Crystal, System, Method, Remark, O 1s XPS binding energy shift (initial-state approximation) referenced to the mean of all O sites in the defect-free film [eV], Initial-state chemical shift of the O 1s XPS binding energy from the same atom's defect-free value [eV]
low-density amorphous InGaZnO4 (5.24 g/cm³), "O atom (bonded to 1 In, 1 Ga and 1 Zn; 3.18 Å from the defect) at interstitial H (charge -1; as a hydroxyl; nearest metals Zn at 2.4 Å, In at 2.6 Å, In at 3.0 Å, Ga at 3.2 Å and Ga at 3.2 Å)", r2SCAN, "not checked against measurements; a learned potential made the glass; metals trap two of the electrons, and in HSE06 such forms are almost never as stable as charge +1; includes a lasting rearrangement of the glass; without the cell's charged background, about 0.2 eV higher per unit of positive charge; with the core hole its sign may differ", 0.11, -0.02
amorphous In-Zn oxide (In:Zn = 1:1), "O atom (bonded to 1 In and 3 Zn; to 2 In and 3 Zn without the defect; 2.41 Å from the defect) at an O vacancy (charge +2; the missing O was bonded to 2 In and 2 Zn; nearest metals Zn at 2.1 Å, In at 2.3 Å, In at 2.5 Å, Zn at 3.0 Å and Zn at 3.1 Å)", r2SCAN, "not checked against measurements; a learned potential made the glass; without the cell's charged background, about 0.2 eV higher per unit of positive charge; with the core hole its sign may differ", 0.40, 0.35
amorphous In-Ga-Zn-O (In:Ga:Zn = 1:2:1), "O atom (bonded to 2 In and 1 Ga; 3.65 Å from the defect) at interstitial H (charge -1; as H on metal; nearest metals Ga at 1.7 Å, In at 2.1 Å, In at 2.4 Å, Zn at 2.8 Å and In at 3.0 Å)", r2SCAN, "not checked against measurements; a learned potential made the glass; usually not the lowest form at this charge; includes a lasting rearrangement of the glass; without the cell's charged background, about 0.2 eV higher per unit of positive charge; with the core hole its sign may differ", -0.49, 0.09
amorphous In-Ga-Zn-O (In:Ga:Zn = 2:1:2), "O atom (neighbours Ga at 1.86 Å (which has 5 O), Zn at 1.96 Å (4 O), In at 2.02 Å (5 O); 2.5 Å from the defect) at interstitial H (charge -1; as H on metal; nearest metals Zn at 1.7 Å, Zn at 1.7 Å, In at 2.7 Å, In at 3.2 Å and Zn at 3.4 Å)", r2SCAN, "not checked against measurements; a learned potential made the glass; usually not the lowest form at this charge; without the cell's charged background, about 0.2 eV higher per unit of positive charge; with the core hole its sign may differ", -0.80, -0.60
amorphous In-Ga-Zn-O (In:Ga:Zn = 4:2:3), "O atom (bonded to 3 In; 3.84 Å from the defect) at an O vacancy (charge 0; the missing O was bonded to 3 In; nearest metals In at 1.6 Å, In at 2.0 Å, In at 2.2 Å, Ga at 3.0 Å and Zn at 3.2 Å)", r2SCAN, not checked against measurements; a learned potential made the glass; with the core hole its sign may differ, -0.32, -0.07
amorphous Ga2O3, "O atom (bonded to 3 Ga; 2.85 Å from the defect) at an O vacancy holding one H (charge -1; as H on metal; the missing O was bonded to 3 Ga; nearest metals Ga at 1.6 Å, Ga at 1.9 Å, Ga at 2.4 Å, Ga at 3.2 Å and Ga at 3.5 Å)", r2SCAN, "not checked against measurements; a learned potential made the glass; metals trap two of the electrons, and in HSE06 such forms are almost never as stable as charge +1; without the cell's charged background, about 0.2 eV higher per unit of positive charge; with the core hole its sign may differ", -0.07, -0.18
amorphous In-Ga-Zn-O (In:Ga:Zn = 2:2:1), "O atom (bonded to 2 In, 1 Ga and 1 Zn; 3.52 Å from the defect) at interstitial H (charge -1; as a hydroxyl; nearest metals In at 2.6 Å, In at 2.6 Å, In at 2.7 Å, Ga at 2.8 Å and In at 2.8 Å)", r2SCAN, "not checked against measurements; a learned potential made the glass; it may ionize in a larger cell; metals trap two of the electrons, and in HSE06 such forms are almost never as stable as charge +1; without the cell's charged background, about 0.2 eV higher per unit of positive charge; with the core hole its sign may differ", 0.22, 0.08
amorphous In-Ga-Zn oxide (In:Ga:Zn = 1:3:2), "O atom (bonded to 2 Ga and 2 Zn; 3.21 Å from the defect) at an O vacancy (charge 0; the missing O was bonded to 1 In, 1 Ga and 2 Zn; nearest metals Ga at 1.4 Å, Zn at 1.4 Å, In at 2.5 Å, Zn at 2.7 Å and Zn at 3.4 Å)", r2SCAN, not checked against measurements; a learned potential made the glass; with the core hole its sign may differ, 0.52, -0.24